Simulation summary

Task: estimate the RPBE on r²SCAN geometries result for one impact of a neutral 50 eV Ar atom on hydrogen-terminated silicon (100) in the 2×1 reconstruction (one H at each end of every dimer) (incident at 75° from the normal, on a line that passes 1.98 Å from H 1.4 Å above the top and 1.01 Å from H 1.4 Å above the top, slab at 0 K) (remark: not checked against measurements; a longer run might end differently; one trajectory, not a mean).
Answer: lasting energy change (of the relaxed slab and whatever left it, at rest, over the untouched slab and the free projectile) 2.55 eV

Task: estimate the r2SCAN result for one impact of a neutral 25 eV Ar atom on (101) surface of α-cristobalite (SiO2) with 4.9 F nm⁻² (impinging along the normal, aimed 0.1 Å from the highest Si, with the line 0.72 Å from an F atom 1.3 Å over the top and 0.10 Å from an Si atom 0.1 Å under the top, surface at 0 K) (remark: not checked against measurements; one trajectory, not a mean).
Answer: lasting energy change (of the relaxed slab and whatever left it, at rest, over the untouched slab and the free projectile) 4.04 eV